Simulation summary

According to DFT (PBEsol), MnFe2 (P-3m1) (remark: not the ground state) has a heat of formation of 0.03 eV/atom.

According to PET-MAD-S 1.6 (machine-learned potential), ScTaP2 (P-6m2) (P-6m2 order with 5% unlike pairs) has a heat of formation of -1.17 eV/atom.

At the DFT (PBEsol) level, HfW2N3 (P-3m1) (remark: doubtful: it includes the strain energy of another functional's geometry) shows a heat of formation of -0.82 eV/atom.

At the PBEsol+D3(BJ) level, HgAsSe2 (R-3m) shows a heat of formation of -0.09 eV/atom.

At the DFT (PBEsol) level, In4PSb3 (P3m1) shows a heat of formation of -0.06 eV/atom.

At the DFT (PBEsol) level, BaPtSb (P-6m2) shows a heat of formation of -0.93 eV/atom.

At the DFT (PBE) level, MnTiZr (Imma) shows a heat of formation of -0.15 eV/atom.

According to r²SCAN+SOC, Ge2BC2 (I4/mmm) has a heat of formation of 0.95 eV/atom.

At the SCAN level, ZrSe2 (P4_2/nmc) (remark: doubtful: it includes the strain energy of another functional's geometry) shows a heat of formation of -1.26 eV/atom.

At the DFT (LDA) level, GaInN2 (P-4m2) (remark: doubtful: it includes the strain energy of another functional's geometry) shows a heat of formation of -0.44 eV/atom.

At the DFT (PBEsol) level, Al2In3ScN6 (Cm) shows a heat of formation of -0.73 eV/atom.

According to DFT (PBE), TaNb3Bi4 (Pmm2) (remark: doubtful: it includes the strain energy of another functional's geometry) has a heat of formation of 0.35 eV/atom.

According to r²SCAN+rVV10, Ca2BiTaO6 (Pmm2) (remark: doubtful: it includes the strain energy of another functional's geometry) has a heat of formation of -2.63 eV/atom.

At the DFT (LDA) level, GaCuCl4 (C2/m) (remark: doubtful: it includes the strain energy of another functional's geometry) shows a heat of formation of -0.98 eV/atom.

According to rev-vdW-DF2, GePbCSn (R3m) has a heat of formation of 0.81 eV/atom.

According to PET-MAD-S 1.6 (machine-learned potential), Al3YSb4 (Pmm2) has a heat of formation of -0.19 eV/atom.

According to DFT (r2SCAN), ZrPbO3 (P4mm) has a heat of formation of -2.70 eV/atom.

At the DFT (r2SCAN) level, Cd5SeTe4 (R3m) shows a heat of formation of -0.59 eV/atom.

According to DFT (LDA), SnCuMgGeO6 (R3) (remark: doubtful: it includes the strain energy of another functional's geometry) has a heat of formation of -1.81 eV/atom.

According to DFT (PBEsol), SnHgGa2 (Cm) has a heat of formation of 0.03 eV/atom.

According to DFT (PBE), RuZrHfN3 (P-3m1) has a heat of formation of -0.96 eV/atom.

At the RPBE level, cubic SrRuO3 (Pm-3m) (remark: doubtful: it includes the strain energy of another functional's geometry) shows a heat of formation of -1.65 eV/atom.

According to MACE-MPA-0 (machine-learned potential), Ti3O4Te2 (P-3m1) (remark: doubtful: it includes the strain energy of another functional's geometry) has a heat of formation of -2.09 eV/atom.

At the DFT (LDA) level, B2 AlCo (Pm-3m) (remark: doubtful: it includes the strain energy of another functional's geometry) shows a heat of formation of -0.68 eV/atom. In experiments on AlCo (Pm-3m), the formation enthalpy is -108 kJ/mol.

According to r²SCAN+rVV10, NbGeSiO6 (P2) (remark: doubtful: it includes the strain energy of another functional's geometry) has a heat of formation of -2.35 eV/atom.

According to DFT (PBEsol), Ta2W3Ge5Si5 (Cm) has a heat of formation of -0.29 eV/atom.

At the SevenNet-0 (machine-learned potential) level, SnZrPb2O6 (I4mm) shows a heat of formation of -1.96 eV/atom.

According to DFT (PBE), PtFe2Ru (P4/mmm) (remark: not the ground state; doubtful: it relaxed to a cell whose proportions differ from the given one's by over 8%) has a heat of formation of 0.08 eV/atom.

At the DFT (r2SCAN) level, Pd5Pt3Ge8 (Pm) (remark: doubtful: it includes the strain energy of another functional's geometry) shows a heat of formation of -0.44 eV/atom.

At the PET-MAD-S 1.6 (machine-learned potential) level, SiC (P3m1) shows a heat of formation of -0.34 eV/atom. In the lab, SiC (phase not stated) shows a formation enthalpy of -65.3 kJ/mol, or -0.338 eV/atom (298 K, marked uncertain).

At the PBEsol+SOC level, PtRu3 (Imm2) (remark: doubtful: it includes the strain energy of another functional's geometry) shows a heat of formation of 0.06 eV/atom.

According to DFT (PBEsol), FePd2Pt (Pmmm) has a heat of formation of -0.07 eV/atom.